Computed values

hydroxylated monoclinic HfO2(-111), with 2.3 terminal OH and 2.3 bridging OH per nm², band of the bend of OH bonded to two Hf (the higher in wavenumber of 2 such; one mode per cell) at the reacting site before the step O-H* + AlEt3 → O-AlEt2* + C2H6, 1.3 nm² cell
functional: rev-vdW-DF2
remark: not checked against measurements
infrared intensity per cell for polarization perpendicular to the surface: 0.2 km/mol

bare Ir(111), band of the scissor of CH2 bonded to C and Ir (mixed with the C-C stretch of CH2 bonded to C and Ir; one mode per cell) at the reacting site after the step Pt(MeCp)Me3 → C9H15Pt* + H* (Pt(MeCp)Me3 dissociates at a C-H bond of the ring's methyl), 1.0 nm² cell
functional: rev-vdW-DF2
remark: not checked against measurements; the product may have lower forms
infrared intensity per cell for polarization perpendicular to the surface: 0.1 km/mol

SiO2(101) (α-cristobalite, 4.9 single silanols/nm²), band of the Ru-C stretch of CH bonded to two C and Ru (mixed with the skeletal bend at C bonded to three C and Ru; skeletal bend at Ru bonded to five C and two O; one mode per cell) at the reacting site after the step O-H* + Ru(EtCp)(dmpd) → O-Ru(dmpd)* + EtCpH (dmpd = 2,4-dimethylpentadienyl), 1.6 nm² supercell
functional: rev-vdW-DF2
remark: not checked against measurements; the product may have lower forms
infrared intensity per cell for polarization perpendicular to the surface: 0.0 km/mol

a-InGaZnO4 terminated by OH at an areal density of 6.9 nm⁻², band of the bend of OH bonded to two Zn (one mode per cell) at the reacting site after the step O-H* + WF6 → O-WF5* + HF, 1.2 nm² supercell
functional: r²SCAN+rVV10
remark: not checked against measurements; one small patch, and a learned potential made the glass; the product may have lower forms
infrared intensity per cell for polarization perpendicular to the surface: 0.2 km/mol

H-passivated Si(100)-2×1 surface made up of H–Si–Si–H dimers, band of the bend of SiH bonded to three Si (12 modes per cell) at the reacting site before the step Si-H* + Ru(EtCp)(dmpd) → Si-Ru(EtCp)* + Hdmpd (dmpd = 2,4-dimethylpentadienyl), 1.2 nm² supercell
functional: DFT-PBEsol
remark: not checked against measurements
infrared intensity per cell for polarization perpendicular to the surface: 0.8 km/mol

clean Ru(0001), band of the rock of CH3 bonded to three Ru (the higher in wavenumber of 2 such; one mode per cell) at the reacting site after the step OMe* → O* + CH3* (earlier: OMe is adsorbed alone), 1.0 nm² supercell
functional: DFT-PBEsol
remark: not checked against measurements; the product may have lower forms
infrared intensity per cell for polarization perpendicular to the surface: 0.0 km/mol

clean Al(111), band of the rock of CH3 bonded to N (the 3rd highest in wavenumber of 3 such; one mode per cell) at the reacting site after the step SiMe3* → SiMe2* + Me* (earlier: SiMe3(NMe2) dissociates at its bond to NMe2), 1.1 nm² supercell
functional: r²SCAN+rVV10
remark: not checked against measurements; the product may have lower forms
infrared intensity per cell for polarization perpendicular to the surface: 0.0 km/mol

otherwise H-saturated Ge(110) surface, band of the bend of GeH bonded to three Ge (4 modes per cell) beside the reacting site before the step B2H6(g) → BH3* + BH3(g) (at two bonded surface atoms (bare Ge and bare Ge)), 1.4 nm² supercell
functional: DFT-PBEsol
remark: not checked against measurements
infrared intensity per cell for polarization perpendicular to the surface: 1.6 km/mol